Calculated properties

| Compound | Case | Functional | Remark | Result |
|---|---|---|---|---|
| the reaction Al(C2H5)Br2* → AlBr2* + C2H5* on Al-terminated γ-TiAl(110) | - | optB88-vdW//rev-vdW-DF2 | this method puts whole depositions too far uphill | reaction energy with each species adsorbed separately 0.23 eV |
| a-SiO$_2$ with 4.1 Si-CH$_3$ groups/nm² | etch step (*O)3Si(CH3) + HCl(g) → (*O)2SiCl(CH3) + *OH (HCl breaking the Si-O back bond), Si site with initial Si-O bond lengths of 1.62, 1.64 and 1.67 Å and Si-C of 1.85 Å, cleavage of the 1.62 Å bond, 1.45 nm² surface cell | HSE06-D3(BJ)//r2SCAN+rVV10 | not checked against measurements; may include the release of crowding strain; one patch of a glass that a learned potential made; one site of one small amorphous model | reaction energy from separated reactants to product 0.60 eV |
| CH$_3$C(a) → CH$_2$C(a) + H(a) on the Si-terminated (10$\bar{1}$2) face of TaSi$_2$ | - | r2SCAN+rVV10//rev-vdW-DF2 | not checked against measurements | reaction energy with each species adsorbed separately 0.09 eV |
| borophosphosilicate glass with three B and two P to 14 Si (modelled as Si28B6P4O75) | reaction P=O + NH3 → P(NH2)-OH of one molecule with one P=O bond, at one 1.45 Å bond picked as typical, with the attacked P bonded to O at 1.45, O at 1.56, O at 1.56 and O at 1.58 Å, and the double bond's O to 1 P | PBE0-D3(BJ) on r2SCAN+rVV10 geometries | the same calculation in r2SCAN+rVV10 missed its lab check on reaction energies; the glass is a bond-switching model | reaction energy relative to the gas-phase molecule and the pristine glass (negative = exothermic) 0.70 eV |
| CH$_2$NH* → CHNH* + H* on Al/Sc-terminated Al$_3$Sc(111) | - | RPBE//rev-vdW-DF2 | not checked against measurements | reaction energy with each species adsorbed separately 0.20 eV |
| the reaction SiI2N(CH3)2* → SiIN(CH3)2* + I* on Si-terminated tetragonal WSi2(112) | - | RPBE//rev-vdW-DF2 | not checked against measurements | reaction energy with each species adsorbed separately -0.50 eV |
| reaction Ti(CH3)2Cp2* → Ti(cyclo[CCHCHCHCH])(CH3)2(Cp)* + H* on Al-terminated Al3Ti(110) | - | rev-vdW-DF2 | this method puts whole depositions too far uphill | reaction energy with each species adsorbed separately 0.04 eV |
| dissociation of adsorbed H$_2$O into adsorbed OH and H on O-covered, Si-terminated tetragonal MoSi$_2$(112) (14.5 O nm⁻²) | surface cell area 1.24 nm² | optB88-vdW//rev-vdW-DF2 | not checked against measurements; the surface itself rearranges; the layer rearranges into a lower form than its reference; the layer has a lower arrangement that the search missed; may include a further rebuilding of the surface | reaction energy with each species adsorbed separately -0.53 eV |
| the reaction Ru(CO)3* → Ru(CO)2* + CO* on Al-terminated RuAl(100) | - | r2SCAN+rVV10//rev-vdW-DF2 | this method puts whole depositions too far uphill | reaction energy with each species adsorbed separately 1.18 eV |
| bare m-HfO$_2$($\bar{1}$11) | reaction Hf(NMe2)4 → Hf(NMe2)3* + NMe2* (dissociative adsorption), 1.31 nm² surface cell | rev-vdW-DF2//r2SCAN+rVV10 | not checked against measurements; other bonds change too | reaction energy relative to the separated reactants -2.46 eV |
| loss of H from cyclo[C(CH(CH$_3$)$_2$)CH$_2$CH$_2$C(CH$_3$)CHCH]* to the surface, giving cyclo[C(CH(CH$_3$)$_2$)CHCH$_2$C(CH$_3$)CHCH]* + H*, on Ru(10$\bar{1}$5) | - | rev-vdW-DF2 | not checked against measurements | reaction energy with each species adsorbed separately -0.47 eV |
| surface reaction Co(CH$_2$CHCH$_2$)(CO)_ads → Co(CH$_2$CHCH$_2$)_ads + CO_ads at the Al/Co-terminated (110) surface of CoAl | - | r2SCAN+rVV10//rev-vdW-DF2 | this method puts whole depositions too far uphill; the energy of spin polarization is rev-vdW-DF2's; the program warned about an electronic state; the slab's lower magnetic state isn't used | reaction energy with each species adsorbed separately -0.17 eV |